DFT results

The point defect Mg_Ge in diamond-cubic Ge (at the measured lattice, charge -1, spin 1/2, about Cs symmetry, nucleus: Ge with 3 Ge at 2.42 Å and 1 Mg at 2.57 Å, with the most spin) was studied in HSE06 (remark: not fully relaxed; probably depends on the cell's size; sensitive to the k-mesh; the isotropic part lacks core polarization), where its a_iso(⁷³Ge) equals -18.7 MHz and its ⁷³Ge axial hyperfine parameter b (defined by A∥ = a + 2b) equals -13.0 MHz.